Sr2Pb3 (P4/mbm) by r2SCAN -> electrons per atom (filled shells, Pb 6s) 1.7, band centre from the Fermi level (filled shells, Pb 6s) -8.27 eV, electrons per atom (filled shells, Pb 6p) 3.1, band centre from the Fermi level (filled shells, Pb 6p) -1.60 eV
C20H34N2NiO4P2S4 (P-1) by r2SCAN+rVV10 -> electron density of states mass 7.7 m_e, effective density of conduction states at 300 K 5.3e+20 per cm³, distance to the next conduction band of its spin 0.20 eV, distance to the conduction bottom of the other spin 0.52 eV, hole mass 11 m_e, hole density of states mass 4.9 m_e
Zn2In2S5 (P63mc) by r2SCAN+rVV10 -> bulk modulus 63 GPa
Cs2KRh(CN)6 (P21/c) by r2SCAN shifted to the HSE06 gap -> refractive index at long wavelengths 1.60, electronic permittivity 2.57, refractive index at 589 nm 1.62, birefringence at long wavelengths 0.008, birefringence at 589 nm 0.008, Abbe number 47